1. HfO2/SiO2 on Si(001), O atom (bonded to 1 Si at 1.57 Å and 1 Hf at 1.99 Å with an angle of 127°; 2.5 Å from the defect's centre; 0.3 Å into the amorphous HfO2 from the SiO2/HfO2 interface nearest the channel's upper face) at an O vacancy (charge 0; 2.7 Å into the amorphous HfO2 from the SiO2/HfO2 interface nearest the channel's upper face) in a stack: HSE06 ΔSCF (remark: atoms' shifts narrowly missed their lab check; one small model of the interface; includes this model's interface dipole) O 1s core-electron binding energy (CEBE) minus its mean inside the amorphous SiO2 on the channel's top face without the defect -1.55 eV
2. silanol-terminated SiO2 (α-cristobalite, (101) face) with 4.9 single ≡Si–OH sites per nm², C atom (in C10H26MoN3O; bonded to 3 H and N; one of 2 alike) of the adsorbed product of the step O-Mo(NtBu)2(NMe2)* + H2O → O-Mo(NtBu)(NHtBu)(NMe2)(OH)* (earlier: Mo(NtBu)2(NMe2)2 binds at O-H and loses NMe2 as HNMe2), coverage = 0.61/nm2: r²SCAN+rVV10 (remark: the product may have lower forms) minimum bond distance r_min(C–H) 1.08 Å, d_max(C–H) 1.10 Å, bond length d(C-N) 1.46 Å, height above the topmost non-hydrogen atom of the adsorbate-free surface 2.0 Å
3. ZrHfO4 [Pc], complex of the O self-interstitial and the O self-interstitial (O(i)–O(i)), polar orthorhombic phase, Hf and Zr in alternate (001) planes, charge 0, at a 3-fold site of O, C1 symmetry, local vibrational mode: the highest of 2, mainly a stretch of O-O: r²SCAN (remark: the structure may be metastable in r2SCAN) mode kinetic energy fraction on O at 1.45 Å from the defect's O 0.56, proportion of the vibrational mode's kinetic energy carried by one atom of the defect's oxygen pair 0.41
4. reaction Al(CH3CH(CH2)CH3)3Cl* + Co(tmeda)Cl* → Co(CH3CH(CH2)CH3)(tmeda)Cl* + Al(CH3CH(CH2)CH3)2Cl* on Al/Co-terminated CoAl(110), tmeda: tetramethylethylenediamine: harmonic transition-state theory on rev-vdW-DF2 (remark: this method missed its lab check on barriers; only an estimate, as no saddle converged) common logarithm of the rate constant of the forward reaction in s⁻¹ per site, at 200 °C and unit coverages -9.6, common logarithm of the rate constant of the forward reaction in s⁻¹ per site, at 300 °C and unit coverages -5.8, common logarithm of the rate constant of the forward reaction in s⁻¹ per site, at 400 °C and unit coverages -3.1